DFT (LDA) run on RuZn (P4/nmm) finished: formation energy = -0.05 eV per atom
r2SCAN+rVV10 run on NbAlSb (P4/nmm) finished: formation energy = -0.27 eV per atom
DFT-r2SCAN run on LaZr2Pt (P42/nbc) finished: formation energy = -0.48 eV per atom
DFT-r2SCAN run on NaAlSi (P63/mmc) finished: formation energy = -0.05 eV per atom